Computed values

r²SCAN with HSE06 band edges run on Rh2O3(II)-type gallium oxide, Al on the Ga site (Al(Ga)), in the growth environment that most promotes this defect finished: E_form (EF at midgap) = 0.41 eV
r2SCAN run on amorphous Zr0.59Si0.26Al0.15 (remark: a learned potential made the glass; the density missed its lab check) finished: Young's modulus = 114.934 GPa, mean coordination by solid-angle shells = 11.843, mean bond length by solid-angle shells = 3.033 Å